Simulation summary

| Crystal | Space group | Case | Functional | Volume per atom [Å^3/atom] |
|---|---|---|---|---|
| ordered Cd0.5Mg0.5Se0.25Te0.75 | P3m1 | - | HSE | 33 |
| Bi3O9ScTi2 | C2/m | - | MACE-MPA-0 (machine-learned potential) | 14 |
| CdPb3Se8Zn4 | P3m1 | - | HSE | 29 |
| AgCo4W3 | P3m1 | - | GGA-PBEsol | 13 |
| AsGaS4 | I-4 | - | SCAN+rVV10 | 23 |
| Pu3Sn | P4mm | - | GGA-PBEsol | 23 |
| BPd | Cmcm | - | PET-MAD-S 1.6 (machine-learned potential) | 10 |
| CaGa3Li | I-4m2 | uniaxially strained by -1.5% along [100] | HSE | 20 |
| Mo3VSe4Te4 | Pm | -3% uniaxial strain along [010] | rev-vdW-DF2 | 23 |
| C8H8I4 | P21/c | uniaxially strained by +3% along [010] | rVV10 | 15 |
| CdIn6Sr2 | P-3m1 | - | WC | 27 |
| MoCr4Mg | F-43m | - | HSE | 13 |